First-principles data

According to PBE, GaAlP2 (#26) (under +2.25% shear between [010] and [001]) has a mean distance to the nearest neighbour of 2.377 Å, a shortest distance from Ga to its first shell of neighbours of 2.377 Å and a longest distance from Ga to its first shell of neighbours of 2.394 Å. According to PBE, In3AlO6 (R3) (+3.6% shear strain between [1-100] and [0001]) has a mean distance to the nearest neighbour of 2.011 Å, a shortest distance from In to its first shell of neighbours of 2.116 Å and a longest distance from In to its first shell of neighbours of 2.367 Å. At the PBEsol level, RuAl (#187) (same cell size and shape as CoAl) shows a mean distance to the nearest neighbour of 2.442 Å and a mean distance from the Ru site to its 12 nearest neighbours of 2.573 Å. According to r²SCAN, Bi4O3S3 (#10) (same cell size and shape as Y4O3S3) has a mean distance to the nearest neighbour of 2.406 Å and a mean distance from the Bi site to its 6 nearest neighbours of 2.583 Å. At the PBEsol level, Hf5Ti3N8 (#12) (under +3.6% shear between [010] and [001]) shows a mean distance to the nearest neighbour of 2.161 Å, a shortest distance from Ti to its first shell of neighbours of 2.146 Å and a longest distance from Ti to its first shell of neighbours of 2.211 Å. According to PBE, an isolated sheet of ZrSSe has a mean distance to the nearest neighbour of 2.616 Å, a height between the outermost atoms of 3.030 Å, a lattice constant a of 3.741 Å and a mean distance from the Zr site to its 6 nearest neighbours of 2.640 Å. At the PBEsol level, CdHgZn6S8 (#156) (under +4.5% shear between [11-20] and [1-100]) shows a mean distance to the nearest neighbour of 2.350 Å, a shortest distance from Cd to its first shell of neighbours of 2.469 Å and a longest distance from Cd to its first shell of neighbours of 2.493 Å. According to PBEsol, ZrCrN2 (#187) (same cell size and shape as ZrWN2) has a mean distance to the nearest neighbour of 2.102 Å and a mean distance from the Cr site to its 5 nearest neighbours of 2.137 Å. At the rev-vdW-DF2 level, SbBN2 (#187) (same cell size and shape as AlBN2) shows a mean distance to the nearest neighbour of 1.663 Å and a mean distance from the Sb site to its 3 nearest neighbours of 1.663 Å. Measurements on BAs (F-43m) find a = 4.777 Å. At the PBEsol level, cubic BAs shows a mean distance to the nearest neighbour of 2.065 Å, a lattice constant a of 4.769 Å and a mean distance from the B site to its 4 nearest neighbours of 2.065 Å. According to PBE, Ta3Nb2Ru5 (P2/m) (+2.25% shear strain between [001] and [010]) has a mean distance to the nearest neighbour of 2.642 Å, a shortest distance from Nb to its first shell of neighbours of 2.662 Å and a longest distance from Nb to its first shell of neighbours of 3.081 Å. According to PBEsol, Mg2OsH6 (#225) ((111) in-plane biaxial strain of +3%, no out-of-plane cell relaxation) has a mean distance to the nearest neighbour of 1.846 Å, a shortest distance from Mg to its first shell of neighbours of 2.356 Å and a longest distance from Mg to its first shell of neighbours of 2.408 Å. At the PBE level, Ba2SnTiO6 (#123) (under +1.5% shear between [100] and [001]) shows a mean distance to the nearest neighbour of 2.195 Å, a shortest distance from O to its first shell of neighbours of 1.995 Å and a longest distance from O to its first shell of neighbours of 2.109 Å. At the PBE+D3(BJ) level, TaMo3S8 (#187) ((0001) in-plane biaxial strain of +3%, no out-of-plane cell relaxation) shows a mean distance to the nearest neighbour of 2.440 Å, a shortest distance from Mo to its first shell of neighbours of 2.431 Å and a longest distance from Mo to its first shell of neighbours of 2.433 Å. According to PBEsol, a sheet of SnGePCl (+1.5% biaxial strain in its plane) has a mean distance to the nearest neighbour of 2.500 Å, a height between the outermost atoms of 8.214 Å, a shortest distance from Ge to its first shell of neighbours of 2.433 Å and a longest distance from Ge to its first shell of neighbours of 2.547 Å. According to r²SCAN, TaN (#194) (same cell size and shape as MoN) has a mean distance to the nearest neighbour of 2.174 Å and a mean distance from the Ta site to its 6 nearest neighbours of 2.174 Å. According to LDA, RbAgF3 (#221) (under uniaxial strain of +1% in the [111] direction, other dimensions fixed) has a mean distance to the nearest neighbour of 2.310 Å, a shortest distance from Rb to its first shell of neighbours of 3.010 Å and a longest distance from Rb to its first shell of neighbours of 3.030 Å. At the PBE level, orthorhombic SrNbO3 (under +1.2% shear between [010] and [100]) shows a mean distance to the nearest neighbour of 2.165 Å, a shortest distance from Sr to its first shell of neighbours of 2.676 Å and a longest distance from Sr to its first shell of neighbours of 3.132 Å. According to PBEsol, LiAg3O2 (#72) (under +3.38% shear between [010] and [001]) has a mean distance to the nearest neighbour of 2.043 Å, a shortest distance from Ag to its first shell of neighbours of 2.085 Å and a longest distance from Ag to its first shell of neighbours of 2.121 Å. At the PBE+D3(BJ) level, V2SSe3 (#156) (same cell size and shape as W2SSe3) shows a mean distance to the nearest neighbour of 2.438 Å and a mean distance from the V site to its 6 nearest neighbours of 2.451 Å. At the PBEsol level, ZnTlGaO4 (R3m) (+2.25% biaxial strain in the (10-10) plane, other dimensions held) shows a mean distance to the nearest neighbour of 2.030 Å, a shortest distance from Ga to its first shell of neighbours of 1.967 Å and a longest distance from Ga to its first shell of neighbours of 1.989 Å. According to PBEsol, Ti4CN3 (#12) (under uniaxial strain of +1.6% in the [100] direction, other dimensions fixed) has a mean distance to the nearest neighbour of 2.114 Å, a shortest distance from Ti to its first shell of neighbours of 2.106 Å and a longest distance from Ti to its first shell of neighbours of 2.145 Å. At the PBEsol level, Al4PAs3 (#25) (same cell size and shape as Ga4PAs3) shows a mean distance to the nearest neighbour of 2.407 Å and a mean distance from the Al site to its 4 nearest neighbours of 2.427 Å. At the PBEsol level, In4AlP5 (R3m) (on the lattice of In4AlAs5) shows a mean distance to the nearest neighbour of 2.573 Å and a mean distance from the P site to its 4 nearest neighbours of 2.602 Å. At the PBE level, Ge4S3Se5 (#5) ((001) in-plane biaxial strain of +2%, no out-of-plane cell relaxation) shows a mean distance to the nearest neighbour of 2.325 Å, a shortest distance from Ge to its first shell of neighbours of 2.266 Å and a longest distance from Ge to its first shell of neighbours of 2.405 Å. According to PBE, Ga3P2As (#156) (same cell size and shape as In3P2As) has a mean distance to the nearest neighbour of 2.583 Å and a mean distance from the Ga site to its 4 nearest neighbours of 2.614 Å. At the PBEsol level, C54 TiGe2 (Fddd) (+1.5% uniaxial strain along [010], other dimensions held) shows a mean distance to the nearest neighbour of 2.612 Å, a shortest distance from Ge to its first shell of neighbours of 2.612 Å and a longest distance from Ge to its first shell of neighbours of 2.915 Å. At the PBE level, an isolated sheet of Sn4Se3STe4 (strained +2% along both in-plane axes) shows a mean distance to the nearest neighbour of 2.813 Å, a height between the outermost atoms of 3.359 Å, a shortest distance from Sn to its first shell of neighbours of 2.691 Å and a longest distance from Sn to its first shell of neighbours of 2.960 Å. According to PBEsol, Sn2Si3C4Ge (#160) ((0001) in-plane biaxial strain of +1%, no out-of-plane cell relaxation) has a mean distance to the nearest neighbour of 2.002 Å, a shortest distance from Ge to its first shell of neighbours of 2.271 Å and a longest distance from Ge to its first shell of neighbours of 2.271 Å. At the PBE level, SnSi3C4 (P3m1) (+2.25% biaxial strain in the (0001) plane, other dimensions held) shows a mean distance to the nearest neighbour of 1.933 Å, a shortest distance from Si to its first shell of neighbours of 1.872 Å and a longest distance from Si to its first shell of neighbours of 1.995 Å. At the r2SCAN+D3(BJ) level, Hg4Ga4SSe7 (P3m1) (on the lattice of In4Ga4SSe7) shows a mean distance to the nearest neighbour of 2.559 Å and a mean distance from the Hg site to its 4 nearest neighbours of 2.682 Å. According to r²SCAN, an isolated sheet of WMo3S8 (uniaxial Δa/a0 = +4.5% at fixed transverse dimensions, with a the shortest lattice vector) has a mean distance to the nearest neighbour of 2.402 Å, a height between the outermost atoms of 3.066 Å, a shortest distance from W to its first shell of neighbours of 2.396 Å and a longest distance from W to its first shell of neighbours of 2.436 Å.